| Crystal | Space group | Method | Ratio of absorption cross-section to particle volume for a small sphere suspended in water at wavelengths of 400 to 700 nm [μm²/μm³] | Ratio of absorption cross-section to particle volume for a small sphere suspended in water at wavelengths of 700 to 1350 nm [μm²/μm³] |
|---|---|---|---|---|
| Au2 Mg2 Pd5 | No. 12 | r2SCAN | 20 | 5.1 |
| MoPd2Au | P4/mmm | r2SCAN | 11 | 4.1 |
| Fe1 Sb2 Sc6 | No. 189 | r2SCAN | 17 | 6.3 |
| Ge1 Mn2 Ru1 | No. 216 | r2SCAN | 11 | 4.9 |
| Ag1 Bi1 Zr6 | No. 69 | r2SCAN | 14 | 5.2 |
| N1 Nb1 | No. 189 | r2SCAN | 9.5 | 4.7 |
| Ba1 In1 Rh1 | No. 12 | r2SCAN | 23 | 5.8 |
| Ir2 Mg8 Pd1 | No. 71 | r2SCAN | 20 | 4.8 |
| Ag3 Al1 Ca2 Zn4 | No. 115 | r2SCAN | 27 | 2.5 |
| B2 TiNi | - | r2SCAN | 10 | 10 |
| Ti6IrC4 | Cmcm | r2SCAN | 13 | 4.7 |
| maslovite (BiPtTe) | - | r²SCAN+rVV10 | 11 | 5.3 |
| Zr3NiIrAuAl3 | P-6 | r2SCAN | 13 | 3.7 |
| Ag1 Al3 La1 | No. 107 | r2SCAN | 13 | 4.5 |
| Rh4 Ti1 Zn3 | No. 123 | r2SCAN | 10 | 5.2 |
| Cu3 Ni1 Sr1 | No. 63 | r2SCAN | 23 | 5.3 |